DFT results

Crystal, Space group, System, Functional, Result
AlTlF4, C2/c, electrons, r²SCAN+SOC, "Seebeck coefficient (1e+18 cm⁻³ doping, 900 K) -728 μV/K; Seebeck coefficient (1e+19 cm⁻³ doping, 900 K) -530 μV/K; Seebeck coefficient (1e+20 cm⁻³ doping, 900 K) -333 μV/K; Seebeck coefficient (1e+21 cm⁻³ doping, 900 K) -145 μV/K"
cubic perovskite CdCsF3, -, electrons, HSE06+SOC, "Seebeck coefficient (1e+18 cm⁻³ doping, 900 K) -525 μV/K; Seebeck coefficient (1e+19 cm⁻³ doping, 900 K) -329 μV/K; Seebeck coefficient (1e+20 cm⁻³ doping, 900 K) -148 μV/K"